DFT results

crystal & space group & functional & result & measured \\
\hline
Ag2As2Cs3Na & Pm & r2SCAN+rVV10 shifted to the HSE06 gap & RI at 589 nm (vibration direction 34° from a) 2.90; b-axis refractive index at 589 nm 3.64; RI at 589 nm (47° from the c axis) 3.58 & - \\
CdClTeTl & P3m1 & r2SCAN+rVV10 shifted to the HSE06 gap & no(589 nm) 2.82; index of refraction along c at a wavelength of 589 nm 2.45 & - \\
NpO6Sr2V & P21/c & r2SCAN shifted to the HSE06 gap & RI at 589 nm (22° from the c axis) 3.35; b-axis refractive index at 589 nm 3.65; RI at 589 nm (vibration direction 13° from a) 3.67 & - \\
As2CaF20Xe4 & P21 & r2SCAN+rVV10 shifted to the HSE06 gap & RI at 589 nm (20° from the c axis) 1.54; b-axis refractive index at 589 nm 1.56; RI at 589 nm (vibration direction 41° from a) 1.61 & - \\
CsIn2PuI6 & P1 & r2SCAN+rVV10 shifted to the HSE06 gap & RI at 589 nm (58° from the c axis) 2.22; RI at 589 nm (vibration direction 35° from a) 2.27; refractive index n at 36° from [010] (λ = 589 nm) 2.39 & - \\
Cd2PbRb2Te4 & C2/m & r2SCAN+rVV10 shifted to the HSE06 gap & RI at 589 nm (7° from the c axis) 2.98; refractive index at 589 nm for light polarized almost perpendicular to the bc plane 3.08; b-axis refractive index at 589 nm 3.09 & - \\
BrClHgO2Pb2 & Cm & r2SCAN shifted to the HSE06 gap & refractive index at 589 nm for light polarized nearly perpendicular to the ab plane 2.27; b-axis refractive index at 589 nm 2.33; RI at 589 nm (vibration direction 3° from a) 2.38 & - \\
BaGe6N8 & Imm2 & r2SCAN shifted to the HSE06 gap & a-axis refractive index at 589 nm 2.24; b-axis refractive index at 589 nm 2.28; index of refraction along c at a wavelength of 589 nm 2.23 & - \\
K2Pt(CN)4Br2 & P21/c & r2SCAN shifted to the HSE06 gap & RI at 589 nm (3° from the c axis) 1.75; refractive index at 589 nm for light polarized almost perpendicular to the bc plane 1.81; b-axis refractive index at 589 nm 2.00 & - \\
F11NaZnZr2 & C2/m & r2SCAN shifted to the HSE06 gap & index of refraction along c at a wavelength of 589 nm 1.46; b-axis refractive index at 589 nm 1.48; index of refraction for 589 nm light polarized perpendicular to the bc-plane 1.49 & - \\
CsF6PuSn & P1 & r2SCAN shifted to the HSE06 gap & RI at 589 nm (vibration direction 15° from a) 1.56; RI at 589 nm (46° from the c axis) 1.57; refractive index n at 20° from [010] (λ = 589 nm) 1.59 & - \\
tristrontium silicate & I4/mcm & r2SCAN shifted to the HSE06 gap & no(589 nm) 1.80; index of refraction along c at a wavelength of 589 nm 1.79 & Sr3SiO5 (P4/ncc): refractive index 1.795 (at 589 nm, greatest principal value) \\
Cs2NaTi3F12 & R-3m & r2SCAN+U shifted to the HSE06 gap & no(589 nm) 1.48; index of refraction along c at a wavelength of 589 nm 1.53 & - \\
K2Sr2UO6 & C2/m & r2SCAN shifted to the HSE06 gap & RI (λ = 589 nm, ⊥ ab plane) 1.72; a-axis refractive index at 589 nm 1.79; b-axis refractive index at 589 nm 1.82 & - \\
K3O8PaSi2 & P-3m1 & r2SCAN shifted to the HSE06 gap & no(589 nm) 1.69; index of refraction along c at a wavelength of 589 nm 1.70 & - \\
K3ScNp2Te6 & C2/m & r2SCAN+rVV10 shifted to the HSE06 gap & refractive index at 589 nm for light polarized nearly perpendicular to the ab plane 2.67; RI at 589 nm (vibration direction 27° from a) 3.28; refractive index n at 27° from [010] (λ = 589 nm) 3.75 & - \\
KBaAsO4 & Pnma & r2SCAN shifted to the HSE06 gap & a-axis refractive index at 589 nm 1.73; b-axis refractive index at 589 nm 1.71; index of refraction along c at a wavelength of 589 nm 1.72 & - \\
CaGd2O4 & Cmcm & r2SCAN shifted to the HSE06 gap & a-axis refractive index at 589 nm 2.04; b-axis refractive index at 589 nm 2.02; index of refraction along c at a wavelength of 589 nm 1.96 & - \\
Ag2Cs3HO14P4 & P-1 & r2SCAN shifted to the HSE06 gap & refractive index n at 46° from [010] (λ = 589 nm) 1.60; RI at 589 nm (31° from the c axis) 1.72; a-axis refractive index at 589 nm 2.96 & - \\
In2O18Se6Sr3 & R-3c & r2SCAN shifted to the HSE06 gap & no(589 nm) 1.85; index of refraction along c at a wavelength of 589 nm 1.73 & - \\
IrI4 & C2/m & r2SCAN+rVV10 shifted to the HSE06 gap & RI at 589 nm (vibration direction 29° from a) 2.63; b-axis refractive index at 589 nm 2.65; RI at 589 nm (14° from the c axis) 3.26 & - \\
Br6CsTcTl & C2 & r2SCAN+rVV10 shifted to the HSE06 gap & RI (λ = 589 nm, ⊥ ab plane) 2.09; a-axis refractive index at 589 nm 2.40; b-axis refractive index at 589 nm 2.52 & - \\
CH6MnN10 & P21/c & r2SCAN+rVV10 shifted to the HSE06 gap & b-axis refractive index at 589 nm 1.65; RI at 589 nm (vibration direction 33° from a) 1.88; RI at 589 nm (20° from the c axis) 2.19 & - \\
K2Mn(SeO4)2·2H2O & P-1 & r2SCAN+U shifted to the HSE06 gap & RI at 589 nm (18° from the c axis) 1.62; refractive index n at 61° from [010] (λ = 589 nm) 1.66; RI at 589 nm (vibration direction 29° from a) 1.66 & - \\